With PBE+D3(BJ), we obtain for a 2D sheet of skippenite (Bi2Se2Te) (thickness 1 layer) an electron affinity of 4.71 eV.

With r²SCAN0, we obtain for an O4PaY(110) slab [I4_1/amd] (3.8 Å thick film) an electron affinity of 1.14 eV.